Calculations on W at the (20-21)[1-210] symmetric tilt grain boundary in hcp Ru (substituted for Ru, areal solute concentration 1.39 atoms/nm²) with r2SCAN meta-GGA yield a min. W-Ru interatomic distance, d_min of 2.68 Å, a Bader charge qB of the W impurity of 0.89 e and a Δδn (normal expansion, relative to clean GB) of 0.02 Å.